Computed values

compound	symmetry	system	theory	remark	IP [eV]
In4AlAs5	R3m	(11-20) surface, 8.5 Å film	PBEsol+D3(BJ)	-	5.0
ilmenite cadmium metastannate	R$\bar{3}$	(0001) surface plane, slab thickness = 10.0 Å	PBE+D3	-	6.5
tantalum pentoxide (Ta$_{2}$O$_{5}$)	Cmmm	(0 1 0) surface plane, slab thickness = 19.5 Å	r2SCAN meta-GGA	-	5.9
MoSTe	P$\bar{3}$m1	2D slab, 1L	HSE06 hybrid DFT	doubtful	4.8
Al2PAs	R3m	(11-20) surface, 7.9 Å film	r2SCAN+D4	-	5.8
Bi2Sb2SeTe5	C2/m	sheet, 2 layers	r2SCAN+rVV10	-	5.1
Mg$_{2}$AsI	R3m	(11$\bar{2}$0) surface plane, slab thickness = 4.5 Å	GGA-PBE	-	5.2
1T-hafnium diselenide	-	2D slab, layer count 2	HSE06@PBE	-	5.9